First-principles data

SrMn2Sb2 (space group I4/mmm), at 0.5 GPa by DFT-r2SCAN => magnetic moment 0.0 Bohr magnetons per atom